Computed values

scalar-relativistic r2SCAN run on isolated system of one neutral argon atom and one neutral titanium atom, lowest electronic state found, spin-unrestricted finished: number of unpaired electrons (nα − nβ) at r = 1.8 Å = 4, number of unpaired electrons (nα − nβ) at r = 2 Å = 4, number of unpaired electrons (nα − nβ) at r = 2.2 Å = 4, number of unpaired electrons (nα − nβ) at r = 2.4 Å = 4, number of unpaired electrons (nα − nβ) at r = 2.6 Å = 4, number of unpaired electrons (nα − nβ) at r = 2.8 Å = 4
rev-vdW-DF2 run on substitutional Pt at the Co site 0.9 Å below the Co/Si-terminated CoSi(100) surface (remark: this method missed its lab check on pure metals) finished: segregation energy relative to the equivalent site 4.3 Å below the surface (negative if this site is favored) = -0.75 eV
r²SCAN run on β-Si3N4 in P63/m, Ca on Si's site, charge -2 finished: on-site force constant of Ca along the softest direction = 15.2 eV/Å², on-site force constant of Ca along the intermediate principal axis = 18.7 eV/Å², largest eigenvalue of the on-site force-constant matrix of Ca = 24.3 eV/Å²
LAK on r2SCAN geometries run on InGaZnO4 with an amorphous structure, Ga atom (bonded to 4 O; 2.24 Å from the defect) at interstitial H (charge -1; as a hydroxyl; nearest metals Zn at 2.2 Å, Ga at 2.2 Å, Ga at 2.6 Å, Zn at 2.8 Å and In at 3.1 Å) (remark: such values missed their lab check; a learned potential made the glass; metals trap two of the electrons, and in HSE06 such forms are almost never as stable as charge +1; includes a lasting rearrangement of the glass) finished: C_Q (e²qQ/h) of ⁷¹Ga = 6.7 MHz
optB88-vdW//rev-vdW-DF2 run on reaction SiH2Cl2* → SiH2Cl* + Cl* on Si-terminated ZrSi2(021) (axes c < a < b) (remark: not checked against measurements) finished: surface reaction energy ΔE, each adsorbate in its own cell = -1.47 eV
PBE0-D3(BJ)//ωB97X-D3(BJ) run on gas-phase conversion of Ga(CH3)3 to Ga(CH3O)(CH3)2 via protonolysis by CH3OH with release of CH4 finished: enthalpy change of the reaction at 298 K = -84.5 kJ/mol
rev-vdW-DF2 run on pristine Cu(111), ordered monolayer of the phosphonic acid C10H6F17O3P (R-PO(OH)2 → RPO3* + H2, R = 1H,1H,2H,2H-perfluorodecyl), 3.64 molecules per nm², 2 per cell (remark: this kind of calculation missed its lab check; such changes were mostly too negative) finished: coating-induced work function change = 1.27 eV
r2SCAN on HSE06 geometries run on ferroelectric orthorhombic hafnium oxide, H in an interstitial position (H_i), charge 0, spin 1/2, about C1 symmetry, nucleus: Hf with 7 O at 2.04 to 2.32 Å and 1 H at 2.30 Å, 2.3 Å from the atom with the most spin (remark: hardly checked against measurements for such a metal; this charge is never the stable one; the electron may be partly the host's own; the orbital term is left out, and may be large; the isotropic part lacks core polarization) finished: isotropic hyperfine coupling constant of ¹⁷⁷Hf = -15.4 MHz, dipolar ¹⁷⁷Hf hyperfine coupling constant T (A∥ = a_iso + 2T) = 2.04 MHz